First-principles data

We ran TM on FeWMnB2 in Cmmm, no. 65 (remark: doubtful: it includes the strain energy of another functional's geometry) and found that its mixing energy relative to Mn2FeB2 and W2FeB2 in the P4/mbm structure is 43.87 meV atom⁻¹.